Calculated properties

formula  system  theory  remark  result
N penetration into Cu(100)  1.7 N atoms/nm², from its most stable site on the surface to that up to 2.15 Å deep  rev-vdW-DF2 + harmonic transition-state theory  -  log10 of the rate constant in s⁻¹ (200 °C) -6.4; log10 of the rate constant in s⁻¹ (300 °C) -3.0; log10 of the rate constant in s⁻¹ (400 °C) -0.6
a-SiBCN containing 8 at.% H (Si28B24N54C8H10 cell)  reaction Si-C + NH3 → Si-NH2 + H-C of one molecule with one Si-C bond, at one 1.81 Å bond picked as typical, with the attacked Si bonded to 2 N and 2 C, and the leaving C to 2 B and 2 Si at angles of 81°, 104° and 132° to the bond  transition-state theory on r2SCAN+rVV10  not checked against measurements; the glass is a bond-switching model; other bonds change too; this glass's gap and easiest reactions may be those of defects; the attacked bond doesn't fully break; no tunnelling or back reaction  log10 of the rate constant in s⁻¹ (once the molecule is beside the bond, 400 °C) -18.3; log10 of the rate per bond in s⁻¹ (in equilibrium with the gas at 1 bar, 400 °C) -19.3; log10 of the rate constant in s⁻¹ (once the molecule is beside the bond, 900 °C) -6.0; log10 of the rate per bond in s⁻¹ (in equilibrium with the gas at 1 bar, 900 °C) -8.9
amorphous-phase TiO2  reaction Ti-O + H2O → Ti-OH + H-O of one molecule with one Ti-O bond, at one 1.92 Å bond picked as typical, with the attacked Ti bonded to 6 O, and the leaving O to 3 Ti at angles of 97° and 155° to the bond  transition-state theory on r2SCAN+rVV10  not checked against measurements; a learned potential made the glass; other bonds change too; may be several orders of magnitude too high; the search is unsure in glasses with a metal; rough, as the saddle's unstable mode wasn't resolved; the attacked bond doesn't fully break; a higher saddle may lie on the way; no tunnelling or back reaction  log10 of the rate constant in s⁻¹ (once the molecule is beside the bond, 25 °C) 3.3; log10 of the rate per bond in s⁻¹ (in equilibrium with the gas at 1 bar, 25 °C) -11.8
gas-phase reaction Al(CH3CH(CH2)CH3)I2 → AlHI2 + CH3C(CH2)CH3  -  transition-state theory on r2SCAN-D4//PBE0-D3(BJ) with Lindemann falloff  the same calculation in ωB97M-V missed its lab check on main-group rates; the saddle lies below the separated products  log10 of the rate constant in s⁻¹ (300 °C, in 100 Pa of N2) 3.6
inward diffusion of H at the Ir(111) surface  the most weakly bound atom of an adsorbed layer of 15.5 H atoms/nm² (9 per cell), with the others left on the surface, from its most stable site on the surface to that up to 2.15 Å deep, no tunneling  RPBE + harmonic transition-state theory on rescaled rev-vdW-DF2 geometries and vibrations  not checked against measurements; a lower route may have been missed; rough, as the saddle is mainly a motion of other atoms  log10 of the rate constant in s⁻¹ (200 °C) 2.6; log10 of the rate constant in s⁻¹ (300 °C) 4.4; log10 of the rate constant in s⁻¹ (400 °C) 5.8
inward diffusion of C at the Rh(111) surface  1.8 C atoms/nm², from its most stable site up to 2.15 Å deep to that 2.15 to 4.3 Å deep  r2SCAN+rVV10 + harmonic transition-state theory on rescaled rev-vdW-DF2 geometries and vibrations  the slab may have a lower magnetic state  log10 of the rate constant in s⁻¹ (200 °C) -15.8; log10 of the rate constant in s⁻¹ (300 °C) -10.8; log10 of the rate constant in s⁻¹ (400 °C) -7.3
hydrogenated amorphous silicon carbon nitride (SiCN:H) with 39 at.% H (model composition Si36N22C28H54)  reaction Si-H + H2 → Si-H + H2 of one molecule with one Si-H bond, at one 1.46 Å bond picked for a low product, with the attacked Si bonded to 1 H and 3 N, and the leaving H to 1 Si  transition-state theory on r2SCAN+rVV10  not checked against measurements; the glass is a bond-switching model; other bonds change too; may be several orders of magnitude too high; no tunnelling or back reaction  log10 of the rate constant in s⁻¹ (once the molecule is beside the bond, 25 °C) -38.8; log10 of the rate per bond in s⁻¹ (in equilibrium with the gas at 1 bar, 25 °C) -44.0
diffusion of subsurface B toward the Al/Ni-terminated NiAl(110) surface  1.4 B atoms/nm², from its most stable site 2.15 to 4.3 Å deep to that up to 2.15 Å deep  rev-vdW-DF2 + harmonic transition-state theory  not checked against measurements; a whole plane shifted sideways, so it may depend on the slab's size  log10 of the rate constant in s⁻¹ (200 °C) 12.2; log10 of the rate constant in s⁻¹ (300 °C) 12.4; log10 of the rate constant in s⁻¹ (400 °C) 12.5